First-principles data

## SnGe2 (I4/mmm, #139)
GGA-PBE results
volume per atom: 22.0 Å³/atom

## In3GaAlN5 (R3m)
LDA results
volume per atom: 13.4 Å³/atom

## STO (Amm2, #38), uniaxially strained by -1.5% along [001]
rigid-ion Morse (force field) results
remark: doubtful
energy difference ΔE with respect to the unstrained lattice: 2.248 meV atom⁻¹
uniaxial normal stress (compression negative): -4.001 GPa

## In3Al3NSb5 (P3m1)
rev-vdW-DF2 results
formation energy per atom: 0.07 eV per atom